Computed values

single-layer α-In2Se3-structured Al2SeTe2 with atomic planes Te/Al/Se/Al/Te from the bottom up, relaxed from a polar start, fourfold metal below and sixfold above | LDA (remark: not checked against measurements) | lattice constant 3.965 Å | thickness d (outermost atomic plane to outermost atomic plane) 6.48 Å | out-of-plane offset of the central anion from the metals' mean height, positive upward 0.417 Å | 2D polarization Pz (+z upward, normal to the layers) -12.81 pC/m | electrostatic potential offset of the upper vacuum from the lower vacuum -1.447 V
hexagonal boron nitride, O–O complex (O_N–O_N), at the measured lattice, charge +1, spin 1/2, about Cs symmetry, nucleus: N with 3 B at 1.42 to 1.46 Å, 2.89 Å from the atom with the most spin, mean of 2 alike | HSE06 | isotropic part of the nitrogen-14 hyperfine tensor 0.29 MHz | axial part b of the ¹⁴N hyperfine interaction (A∥ = a_iso + 2b) -0.13 MHz | ¹⁴N nuclear quadrupole coupling constant 0.32 MHz | η_EFG 0.84 | net unpaired spin inside the atomic Voronoi polyhedron 0.003 electrons | p contribution to the site's PAW-sphere spin magnetisation 0.001 electrons